formula	space group	system	theory	remark	density of electronic states g(E) within roughly 0.2 eV on either side of the Fermi level [states/eV per atom]	degree of spin polarisation around E$_{F}$ [%]	highest spin moment of any atom [μB]
Pb$_{2}$FeBiO$_{6}$ (lead iron bismuth oxide)	Fm-3m	at 2.5 GPa	PBEsol	not the ground state	0.220	-78.44	2.315